With HSE06-D3(BJ)//r2SCAN+rVV10, we obtain for the reaction N-H* + Mo(PhEt)2 → N-Mo(PhEt)(PhEt·H)* (Mo(PhEt)2 = bis(ethylbenzene)molybdenum) on a-Si3N4 surface at coverages of 4.3 nm⁻² for F and 4.3 nm⁻² for NH (slab cell with a surface area of 1.16 nm²) (remark: r2SCAN+rVV10 missed its lab check on barriers; a lower path may exist; crowded by its periodic images; its edge-sharing tetrahedra may be unusually reactive; one patch of a glass that a learned potential made; the slab has a lower form) a reaction barrier from the adsorbed state of 2.20 eV.

Calculations on the reaction Ge-H* + MoOCl4 → Ge-MoOCl3* + HCl on Ge(100)-(2×1), with one H on each dimer atom (1.28 nm² cell) with optB88-vdW//r2SCAN+rVV10 (remark: r2SCAN+rVV10 missed its lab check on barriers; an electron probably moves on adsorption; the path was followed in a higher electronic state) yield a reaction barrier from the adsorbed state of 1.04 eV.

With r2SCAN+rVV10, we obtain for the reaction MoO2Cl2 → MoO2Cl2* (between the inhibitors) at a full inhibitor layer of butanoic acid (bound by nPrCOOH → C4H7O2* + ½ H2; 5.6 per nm²), less one molecule per cell, on TiN (100), bare (slab cell with a surface area of 1.78 nm²) (remark: not checked against measurements; the adsorbed precursor is ionized, so this holds only at about one per cell; the top may be a constrained point on the way into the layer) a reaction barrier from the adsorbed state of 0.09 eV.

Calculations on the reaction C2H5O* + H2O → EtOH + OH* at a full inhibitor layer of ethanol (bound by EtOH + OH* → C2H5O* + H2O; 5.6 per nm²) on Cu native-oxide surrogate, Cu2O(100) with 5.6 bridging OH per square nanometer (slab cell with a surface area of 1.43 nm²) with rev-vdW-DF2//r2SCAN+rVV10 (remark: r2SCAN+rVV10 missed its lab check on layers' densities and losses) yield a reaction barrier from the adsorbed state of 0.82 eV, a transition-state energy referenced to the reactants at infinite separation of 0.73 eV and a ΔE, separated reactants → separated products of 0.16 eV.

Calculations on the reaction MoO2Cl2 → MoO2Cl* + Cl* on F-terminated amorphous HfO2 (6.7 F nm⁻²) (slab cell with a surface area of 1.19 nm²) with r2SCAN+rVV10 (remark: this method missed its lab check on barriers; includes a rearrangement of the surface; one patch of a glass that a learned potential made; the slab has a lower form) yield a reaction barrier from the adsorbed state of 1.31 eV.

Calculations on the reaction Co(iPr-amd)2 → Co(iPr-amd)* + iPr-amd* (Co(iPr-amd)2 = bis(N,N'-diisopropylacetamidinato)cobalt) on clean ruthenium (0001) surface (slab cell with a surface area of 1.57 nm²) with optB88-vdW//r2SCAN+rVV10 (remark: r2SCAN+rVV10 missed its lab check on barriers; a higher saddle may lie on the way; crowded by its periodic images; the adsorbed molecule has a nearly broken bond) yield a reaction barrier from the adsorbed state of 0.18 eV.

With r2SCAN+rVV10, we obtain for the reaction MoOCl4 → MoOCl3* + Cl* (opening one of the surface's Si-Si bonds) on H-terminated Si(100)-(2×1), one H per surface dimer atom (slab cell with a surface area of 1.18 nm²) (remark: this method missed its lab check on barriers; a higher saddle may lie on the way; a spin crossing wasn't calculated; an electron probably moves on adsorption; an unconfirmed saddle; its electronic state is in doubt; the path was followed in a higher electronic state) a reaction barrier from the adsorbed state of 0.96 eV.

With r2SCAN+rVV10, we obtain for the reaction Hf(NMe2)4 → C8H23HfN4* + H* (by C-H scission; Hf(NMe2)4 = tetrakis(dimethylamido)hafnium) at a full inhibitor layer of butanethiol (bound by BuSH → C4H9S* + H*; 4.4 per nm²), less one molecule per cell, on clean NiSi(010) (Pnma setting, b the shortest axis) (slab cell with a surface area of 1.13 nm²) (remark: not checked against measurements; crowded by its periodic images; the inhibitors move aside, over an unknown barrier; the reference layer relaxed to a lower form; the slab has a lower form) a reaction barrier from the adsorbed state of 1.89 eV.